Computed values

| formula | space group | case | functional | remark | work function Φ [eV] |
|---|---|---|---|---|---|
| SbTeSe(100) | C2/m | film thickness 12.5 Å | PBEsol | - | 5.21 |
| Ca$_{2}$Sc$_{2}$Sb$_{2}$P(100) | I4/mmm | film thickness 9.7 Å | r2SCAN | - | 3.04 |
| Hf2Ti2VSe10 | - | As substituting for Se (next to 1 Hf and 2 Ti) in a sheet, 5% As | PBEsol | - | 5.33 |
| ordered Sr$_{0.25}$Ca$_{0.75}$Cu(11$\bar{2}$0) | P3m1 | film thickness 4.2 Å | PBEsol | doubtful | 3.06 |
| Mg$_{2}$RhAu(110) | P4/mmm | film thickness 6.9 Å | PBEsol | - | 4.31 |
| Ni2Au3CuSn6 | P-31m | (11-20) surface, 7.2 Å film | HSE12 | - | 4.18 |
| Sc$_{2}$ZrNiAu$_{2}$Al$_{3}$(010) | Amm2 | film thickness 6.2 Å | r²SCAN+rVV10 | - | 3.68 |
| Mg$_{3}$Ru$_{2}$PtSn$_{3}$(10$\bar{1}$0) | P$\bar{6}$2m | film thickness 6.5 Å | PBEsol | - | 4.38 |
| Zr$_{3}$PtPd$_{2}$Zn$_{3}$(10$\bar{1}$0) | P$\bar{6}$2m | film thickness 12.3 Å | r2SCAN | - | 3.92 |
| La3B2N4 | Immm | (100) surface, 7.2 Å film | N12 | - | 2.54 |
| Ta$_{5}$W$_{4}$Zn(101) | P4/mmm | film thickness 12.7 Å | HSE06 | - | 3.91 |
| La$_{2}$ScTe$_{2}$S$_{2}$(100) | I4/mmm | film thickness 11.9 Å | PBEsol | - | 3.23 |
| NbRu$_{3}$(100) | I4/mmm | film thickness 5.8 Å | SOGGA | - | 4.60 |
| Y3Co2 | P-3m1 | (10-11) surface, 9.8 Å film | PBEsol | - | 3.00 |
| Ba4GaO | Pmn21 | (110) surface, 12.4 Å film | vdW-DF3-opt2 | - | 2.60 |
| RuCoCu$_{2}$(110) | P4/mmm | film thickness 3.5 Å | PBEsol | - | 4.80 |